r2SCAN gives Ti3VC2As2 (space group P3m1, trigonal) a reflectivity at 450 nm of 42 %, a reflectivity at 550 nm of 46 %, a reflectivity at 633 nm of 52 % and a reflectivity at 650 nm of 52 %. r2SCAN gives CaNi4Sb12 (space group Im-3, cubic) a reflectivity at 450 nm of 57 %, a reflectivity at 550 nm of 58 %, a reflectivity at 633 nm of 58 % and a reflectivity at 650 nm of 59 %. r²SCAN+rVV10 predicts that Fr2YInCl6 (space group Fm-3m, cubic) has a calculated minimum direct band gap of 3.38 eV, a calculated band gap in the presence of spin-orbit coupling of 3.36 eV and a calculated lowest direct energy gap with spin–orbit effects of 3.36 eV. HSE06 gives NaAu2F7 (space group C2/c) a calculated band gap Eg of 4.24 eV. r²SCAN+rVV10 gives Fr4RhO4 (space group C2/m, monoclinic) a Rh-projected spin moment magnitude from a calculation with spin-orbit coupling of 1.32 μ_B and an O-projected spin moment magnitude from a calculation with spin-orbit coupling of 0.29 μ_B. r2SCAN gives Tb3Si2O6Cl5 (space group C2/m, monoclinic) an electron effective mass mn* (density of states) of 2.9 m_0, an effective density of states in the conduction band at 300 K of 1.3e+20 per cm³, a gap to the next-higher conduction band of 0.24 eV, a mh* of 5.2 m_0, a density of states effective mass of holes of 5.6 m_0 and an effective density of states in the valence band at 300 K of 3.3e+20 per cm³. r2SCAN gives MnPtCu14 (space group Amm2, orthorhombic) a calculated band gap in the presence of spin-orbit coupling of 0.00 eV. r2SCAN predicts that Ca3Pd2Zn3 (space group Cmcm, orthorhombic) has a Drude plasma frequency of 3.72 eV, an RMS Fermi velocity of 4.95 ×10⁵ m/s, a bulk resistivity × electron mean free path of 18.8 ×10⁻¹⁶ Ω m², a minimum plasma frequency of 2.81 eV, a largest intraband plasma frequency of 4.17 eV and a resistivity–mean free path product along the best axis of 15.0 ×10⁻¹⁶ Ω m². HSE06 predicts that Rb3NaU2S6 (space group C2/m, monoclinic) has a calculated minimum direct band gap of 2.43 eV. r2SCAN predicts that RbYbF3 (space group Pm-3m, cubic) has an interband part of Im ε(ω) at a photon energy of 3 eV of 1.4 and an interband part of Im ε(ω) at a photon energy of 5 eV of 0.06. r²SCAN+rVV10 gives Sr4AuSb2 (space group R-3m, rhombohedral) a reflectivity at 450 nm of 45 %, a reflectivity at 550 nm of 31 %, a reflectivity at 633 nm of 32 % and a reflectivity at 650 nm of 33 %. r²SCAN+rVV10 gives C6H16F6N2OTi (space group P-1) an average partial charge on nitrogen by Bader partitioning of -1.08 e, an average partial charge on hydrogen by Bader partitioning of 0.23 e, an average partial charge on titanium by Bader partitioning of 2.53 e, an average partial charge on carbon by Bader partitioning of 0.26 e, an average partial charge on oxygen by Bader partitioning of -1.24 e and an average partial charge on fluorine by Bader partitioning of -0.72 e. r2SCAN predicts that Cu2Ag3 (space group P4/nmm, tetragonal) has a shear modulus μ of 31.9 GPa, a tensile modulus of 87.7 GPa, a Poisson ratio of 0.38, a crystallographic density Dx of 10 g/cm³, a bulk modulus B of 118 GPa and an AU of 2.5. r2SCAN predicts that MnCo4 (space group I4/m, tetragonal) has an average QTAIM atomic volume of Mn of 10.7 Å3 and an average QTAIM atomic volume of Co of 11.6 Å3. r2SCAN gives V11Ru (space group Immm, orthorhombic) a bulk modulus B of 208 GPa. r2SCAN predicts that SmOs2B2 (space group Fddd) has a small-sphere absorption in water over the 400–700 nm range of 13 μm²/μm³ and a small-sphere absorption in water over the 700–1350 nm range of 4.3 μm²/μm³. r2SCAN gives Mg2CuGa3 (space group Pmm2, orthorhombic) a distance between the nearest copper and gallium atoms of 2.41 Å, a smallest gallium–gallium separation d_min of 2.51 Å, a distance between the nearest magnesium and gallium atoms of 2.82 Å and a distance between the nearest magnesium and copper atoms of 2.83 Å. r²SCAN+U+rVV10 shifted to the HSE06 gap gives C18H30Ni2O24Zn (space group C2, monoclinic) a refractive index at 589 nm at 13° to the c axis of 1.52, a real part of the refractive index at 589 nm with the electric field 34° off the a axis of 1.80 and a refractive index at 589 nm for light polarized along b of 1.83. r2SCAN gives Ni2AlSi (space group P21, monoclinic) an average partial charge on nickel by Bader partitioning of -1.06 e, an average partial charge on aluminum by Bader partitioning of 2.03 e and an average partial charge on silicon by Bader partitioning of 0.09 e. r2SCAN predicts that Ba3ScSb2O9 (space group P-3m1, trigonal) has a CIE L* of 40, an a* of 4, a b* (CIELAB color) of -3 and a C*ab of 5. r²SCAN+rVV10 gives Zn2(O2)F4 (space group C2/m, monoclinic) an effective electron mass in the a direction of 2.9 m_0 and a me*[010] of 6.4 m_0. r2SCAN gives CaTi4Ir5 (space group P4/mmm, tetragonal) a N(EF) with SOC of 0.68 per eV per atom and a cohesive energy with SOC of 6.10 eV/atom. r2SCAN predicts that Y2Au5Si3 (space group Cmc21, orthorhombic) has a number of 4d electrons per yttrium atom in filled states of 2.2, a centroid of the occupied Y 4d PDOS (EF = 0) of -3.19 eV, a number of 5d electrons per gold atom in filled states of 9.6, a centroid of the occupied Au 5d PDOS (EF = 0) of -5.39 eV, a number of 3p electrons per silicon atom in filled states of 3.2 and a centroid of the occupied Si 3p PDOS (EF = 0) of -3.89 eV. r²SCAN+U predicts that MgNiPtO4 (space group Imma) has a Ni-projected spin moment magnitude from a calculation with spin-orbit coupling of 1.69 μ_B. r2SCAN predicts that Ti4Nb4Mo (space group I4/mmm, tetragonal) has a small-sphere absorption in water over the 400–700 nm range of 14 μm²/μm³ and a small-sphere absorption in water over the 700–1350 nm range of 3.7 μm²/μm³. r2SCAN predicts that BaCu2SiSe4 (space group P3221) has a single-crystal elastic constant C11 of 90.4 GPa, a single-crystal elastic constant C12 of 32.5 GPa, a single-crystal elastic constant C13 of 35.6 GPa, a single-crystal elastic constant C33 of 94.0 GPa, a single-crystal elastic constant C44 of 28.9 GPa and a single-crystal elastic constant C14 of -0.4 GPa. r²SCAN+rVV10 gives Cs3BiPu2Te6 (space group C2/m, monoclinic) an atomic volume of 40.8 Å3/atom. r2SCAN predicts that ZrNi4Si2 (space group P42/mnm) has an atomic volume of 12.5 Å3/atom. r²SCAN+rVV10 predicts that Hf3CBi2 (space group Immm, orthorhombic) has an interband part of Im ε(ω) at a photon energy of 3 eV of 14 and an interband part of Im ε(ω) at a photon energy of 5 eV of 8.9. r²SCAN+rVV10 predicts that C17H12Br2N4O2S (space group P-1, triclinic) has an average partial charge on carbon by Bader partitioning of 0.23 e, an average partial charge on hydrogen by Bader partitioning of 0.13 e, an average partial charge on oxygen by Bader partitioning of -1.25 e, an average partial charge on nitrogen by Bader partitioning of -0.80 e, an average partial charge on sulfur by Bader partitioning of 0.39 e and an average partial charge on bromine by Bader partitioning of -0.09 e. r2SCAN gives CaGa2Al4 (space group Cmmm, orthorhombic) an average QTAIM atomic volume of Ca of 14.5 Å3, an average QTAIM atomic volume of Ga of 28.2 Å3 and an average QTAIM atomic volume of Al of 15.1 Å3. r²SCAN+rVV10 predicts that anti-K2NiF4-type Ca4Bi2O has an average partial charge on calcium by Bader partitioning of 1.41 e, an average partial charge on bismuth by Bader partitioning of -2.03 e and an average partial charge on oxygen by Bader partitioning of -1.56 e.